{"compound": "ordered In0.5Ga1.5O3", "space_group": "#8", "method": "r²SCANh", "volume per atom [A^3/atom]": 11}
{"compound": "Zr3SnO8", "space_group": "#121", "method": "HSE06", "net spin moment [μB/atom]": 0.0}